rVV10 gives trigonal Hf3S4Se2 (No. 156) a bulk modulus of 38 GPa.

r2SCAN gives Sn2CuIn (P4/mmm) a volume of 22.7 Å³ per atom.

SevenNet-0+D3(BJ) (machine-learned potential) gives ZnTiF6 (Fm-3m) a shear modulus (Hill average) of 30.95 GPa, a Young's modulus (Hill average) of 82.64 GPa, an elastic constant C11 of 163.2 GPa, an elastic constant C12 of 43.69 GPa, an elastic constant C44 of 19.27 GPa and a Poisson's ratio (Hill average) of 0.335.

PBEsol predicts that tetragonal GeLaRu2Si (No. 107) (lattice parameters set to LaCo2GeSi values) has a resistivity times mean free path, ρλ (along c) of 8.363 10⁻¹⁶ Ω m².